H interstitial in an amorphous In-Nb mixed oxide (In:Nb = 5:1 by moles of metal), mean over sites by DD-PBE0 (remark: a learned potential made the glass; not checked against measurements; leaves out levels buried in the valence band, so may be too shallow; some of its traps are shallow in r2SCAN, and may ionise in a larger cell) → occupied Kohn–Sham defect level relative to the CBM, q = -1, hydroxyl beside two trapped electrons -1.91 eV